Task: estimate the r²SCAN result for NiPtW2 (#139).
Answer: D_calc 18.01 g/cm3, average nearest-neighbor distance ⟨dNN⟩ 2.660 angstrom, lattice parameter a 7.562 angstrom and lattice constant c 8.016 angstrom

Q: What does r²SCAN give for Cd3Se4Sn (#13)?
A: The D_calc is 6.662 g/cm3, the average nearest-neighbor distance ⟨dNN⟩ is 2.828 angstrom, the lattice parameter a is 7.048 angstrom, the unit-cell parameter b is 8.178 angstrom, the lattice constant c is 7.063 angstrom and the β (conventional cell) is 109.1 degrees.

Q: What does r²SCAN give for MoSiTa (#62)?
A: The D_calc is 10.98 g/cm3, the average nearest-neighbor distance ⟨dNN⟩ is 2.517 angstrom, the lattice parameter a is 6.786 angstrom, the unit-cell parameter b is 3.375 angstrom, the lattice constant c is 8.056 angstrom and the mean distance between the tantalum site and the 9 closest atoms is 2.813 angstrom.

Q: What does r²SCAN give for BiO2Sc (#166)?
A: The D_calc is 7.396 g/cm3, the average nearest-neighbor distance ⟨dNN⟩ is 2.216 angstrom, the lattice parameter a is 3.299 angstrom, the lattice constant c is 20.43 angstrom and the mean distance between the scandium site and the 6 closest atoms is 2.158 angstrom.

Task: estimate the r²SCAN result for Cu2Se3 (#71).
Answer: D_calc 6.160 g/cm3, average nearest-neighbor distance ⟨dNN⟩ 2.386 angstrom, lattice parameter a 2.959 angstrom, unit-cell parameter b 7.376 angstrom, lattice constant c 8.992 angstrom and mean distance between the copper site and the 6 closest atoms 2.598 angstrom

Q: What does r²SCAN give for CdMgSTe (I-4m2)?
A: The D_calc is 5.269 g/cm3, the average nearest-neighbor distance ⟨dNN⟩ is 2.666 angstrom, the lattice parameter a is 5.730 angstrom, the lattice constant c is 11.38 angstrom and the mean distance between the magnesium site and the 6 closest atoms is 2.868 angstrom.

Task: estimate the r²SCAN result for CoNi2Pt3V3 (#44).
Answer: D_calc 12.49 g/cm3, average nearest-neighbor distance ⟨dNN⟩ 2.489 angstrom, lattice parameter a 2.642 angstrom, unit-cell parameter b 4.358 angstrom, lattice constant c 21.13 angstrom and mean distance between the vanadium site and the 11 closest atoms 2.605 angstrom

Task: estimate the GGA-PBEsol result for AgLiO4W (#82).
Answer: D_calc 5.527 g/cm3, average nearest-neighbor distance ⟨dNN⟩ 1.891 angstrom, lattice parameter a 5.041 angstrom, lattice constant c 8.574 angstrom and mean distance between the silver site and the 4 closest atoms 2.304 angstrom

Task: estimate the r²SCAN result for GaS (Fm-3m).
Answer: D_calc 4.761 g/cm3, average nearest-neighbor distance ⟨dNN⟩ 2.608 angstrom, lattice parameter a 5.217 angstrom and mean distance between the sulfur site and the 6 closest atoms 2.608 angstrom
As measured, GaS (hexagonal, P63/mmc) has a density of 3.75 g/cm³.

Q: What does r²SCAN give for Al2C2Cr3Nb (#156)?
A: The D_calc is 5.729 g/cm3, the average nearest-neighbor distance ⟨dNN⟩ is 2.160 angstrom, the lattice parameter a is 2.904 angstrom, the lattice constant c is 12.97 angstrom and the mean distance between the niobium site and the 3 closest atoms is 2.174 angstrom.

Q: What does GGA-PBEsol give for Cs2PdF6 (Fm-3m)?
A: The D_calc is 4.520 g/cm3, the average nearest-neighbor distance ⟨dNN⟩ is 2.200 angstrom, the lattice parameter a is 8.940 angstrom and the mean distance between the palladium site and the 6 closest atoms is 1.921 angstrom.
Experimentally, it has a = 9 Å (cubic, X-ray powder diffraction).

Task: estimate the GGA-PBEsol result for CrF4Ge (#15) (remark: not the ground state).
Answer: D_calc 4.000 g/cm3, average nearest-neighbor distance ⟨dNN⟩ 1.983 angstrom, lattice parameter a 7.295 angstrom, unit-cell parameter b 11.14 angstrom, lattice constant c 5.342 angstrom and β (conventional cell) 129.9 degrees

Q: What does r²SCAN give for Ba3F2Si (#71)?
A: The D_calc is 4.670 g/cm3, the average nearest-neighbor distance ⟨dNN⟩ is 2.933 angstrom, the lattice parameter a is 4.358 angstrom, the unit-cell parameter b is 6.341 angstrom and the mean distance between the fluorine site and the 6 closest atoms is 3.001 angstrom.

Task: estimate the HSE result for B4InPSb4 (#82).
Answer: D_calc 5.965 g/cm3, average nearest-neighbor distance ⟨dNN⟩ 2.192 angstrom, lattice parameter a 8.397 angstrom, lattice constant c 5.338 angstrom and mean distance between the boron site and the 4 closest atoms 2.242 angstrom

Q: What does HSE give for Cl6CsMnSc (#149)?
A: The D_calc is 2.504 g/cm3, the average nearest-neighbor distance ⟨dNN⟩ is 2.618 angstrom, the lattice parameter a is 6.614 angstrom, the lattice constant c is 7.799 angstrom and the mean distance between the chlorine site and the 2 closest atoms is 2.526 angstrom.

Q: What does r²SCAN give for C4HfSiZr2 (#156)?
A: The D_calc is 6.143 g/cm3, the average nearest-neighbor distance ⟨dNN⟩ is 2.060 angstrom, the lattice parameter a is 3.514 angstrom, the lattice constant c is 11.04 angstrom and the mean distance between the zirconium site and the 4 closest atoms is 2.174 angstrom.